Simulation summary

| formula | space group | case | functional | remark | energy relative to the R3 ordering [meV/atom] |
|---|---|---|---|---|---|
| ordered In1.5Ga0.5O3 | R-3, #148 | - | SevenNet-l3i5 (machine-learned potential) | - | 6.603 |
| Sc3GaO6 | R-3 | - | DFT-PBE | - | -5.307 |
| GaAl3O6 | R-3 | R-3 order with 12% unlike pairs | PW91 | doubtful: it includes the strain energy of another functional's geometry | 1.604 |
| CdP2SnS6 | R-3, #148 | R-3-type order, 100% pairs of dissimilar atoms | PET-OMat-S (machine-learned potential) | doubtful: it includes the strain energy of another functional's geometry | -0.546 |
| ScIn2GaO6 | R-3, #148 | R-3-type order, 0% pairs of dissimilar atoms | DFT-PBE | - | -6.085 |
| In3ScO6 | R-3 | R-3 order with 50% unlike pairs | DFT-PBEsol | - | 1.313 |